DFT results

1. CS14 [R-3m], at 2 GPa: HSE06+D3 calculated direct gap Eg,dir 3.488 eV
2. InGa2TeSe2 [P3m1, no. 156], -1% biaxial strain in the (0001) plane: HSE06+D3 calculated direct gap Eg,dir 1.189 eV, elastic strain energy 1.872 meV atom⁻¹, direction-averaged in-plane stress σip (positive for tension) -1.000 GPa
3. NaGaTe2 [P-4m2, no. 115]: DFT-LDA (remark: doubtful: the gap is so narrow that the bands may be crossed or inverted) calculated direct gap Eg,dir 0.236 eV
4. Cs2ZnSi [Cmcm], -2% biaxial strain in the (001) plane: HSE06 hybrid DFT calculated direct gap Eg,dir 1.035 eV, mh* (harmonic average over directions) 0.611 mₑ, elastic strain energy 2.471 meV atom⁻¹, direction-averaged in-plane stress σip (positive for tension) -0.533 GPa